optB88-vdW//rev-vdW-DF2 predicts that the reaction Al(CH3)Cl* → Al(CH3)* + Cl* on Al/Cu-terminated η2-CuAl(001) (axes b < c < a) (remark: the same calculation in rev-vdW-DF2 missed its lab check) has an activation energy (E$_{a}$) relative to the adsorbed reactant state of 0.52 eV.